First-principles data

Crystal & Space group & Method & Remark & Result \\
\hline
InAlB$_{2}$N$_{4}$ & I$\bar{4}$2m, #121 & PET-OMAD-S (machine-learned potential) & - & enthalpy of formation -0.56 eV atom⁻¹ \\
Zr$_{3}$Mo$_{2}$ & R$\bar{3}$m, #166 & DFT (r2SCAN) & - & phonon-limited basal-plane resistivity at 300 K 68.06 uOhm cm; phonon-limited electrical resistivity ρ$_{c}$ at 300 K 38.86 uOhm cm; EPC constant λ 0.787; electron mean free path at 300 K 2.616 nm \\
Ca$_{2}$MnTeO$_{6}$ & Fm$\bar{3}$m, #225 & SCAN & not the ground state & computed electronic band gap 0.00 eV \\
Sc2Ni2Si & Immm & optB88-vdW & doubtful: it includes the strain energy of another functional's geometry & enthalpy of formation -0.72 eV atom⁻¹ \\